When Sr2Mn(OH)6 (space group P21/c, No. 14) is calculated with r2SCAN+U, the Sr a-axis RMS displacement at 298 K is 0.102 Å, the b-axis RMS displacement of Sr at 298 K is 0.092 Å, the Sr c-axis RMS displacement at 298 K is 0.105 Å, the Mn a-axis RMS displacement at 298 K is 0.101 Å, the b-axis RMS displacement of Mn at 298 K is 0.094 Å and the Mn c-axis RMS displacement at 298 K is 0.096 Å.

We ran r2SCAN+rVV10 on TlSbH2Cl8 (space group P-1) and found that its ω_max is 2687 cm-1, its frequency of the highest longitudinal optical (LO) mode at the Γ point is 2687 cm-1, its phonon band center is 308 cm-1, its T_D derived from the average phonon frequency is 591 K, its largest frequency gap in the phonon band structure is 2217 cm-1 and its zero-point energy is 57.3 meV per atom.

When Mg4Rh7As6 (magnesium rhodium arsenide) (space group Im-3m, No. 229) is calculated with r2SCAN, the bulk resistivity at room temperature is 62.0 μΩ·cm.

When electrons in Ag2Ga2Te3S (space group C2) is calculated with r2SCAN with spin–orbit coupling, the S (600 K, doping 1e+18 cm⁻³) is -310 μV K⁻¹, the S (600 K, doping 1e+19 cm⁻³) is -138 μV K⁻¹ and the S (600 K, doping 1e+20 cm⁻³) is -59 μV K⁻¹.